cubic PtAg3 (No. 221) was studied in isotropic Eliashberg theory in PBEsol, with spin-orbit coupling, where its superconducting temperature by isotropic Eliashberg theory, with spin-orbit coupling equals 0.0 K. tetragonal BiSc2O2 (No. 139) was studied in isotropic Eliashberg theory in PBEsol, with spin-orbit coupling, where its superconducting temperature by isotropic Eliashberg theory, with spin-orbit coupling equals 0.3 K. Ba3Pd6In5 (Immm) was studied in isotropic Eliashberg theory in PBEsol, with spin-orbit coupling, where its superconducting temperature by isotropic Eliashberg theory, with spin-orbit coupling equals 0.4 K. tetragonal La2BiO2 (No. 139) was studied in isotropic Eliashberg theory in PBEsol, with spin-orbit coupling, where its superconducting temperature by isotropic Eliashberg theory, with spin-orbit coupling equals 0.3 K. Within isotropic Eliashberg theory in PBEsol, with spin-orbit coupling, ZrTaC2 (R-3m) is found to have a superconducting temperature by isotropic Eliashberg theory, with spin-orbit coupling of 2.7 K. Within isotropic Eliashberg theory in PBEsol, with spin-orbit coupling, monoclinic TiTa2Nb2 (No. 12) is found to have a superconducting temperature by isotropic Eliashberg theory, with spin-orbit coupling of 17.1 K. cubic Ta2WRu (No. 225) was studied in isotropic Eliashberg theory in PBEsol, with spin-orbit coupling, where its superconducting temperature by isotropic Eliashberg theory, with spin-orbit coupling equals 0.0 K.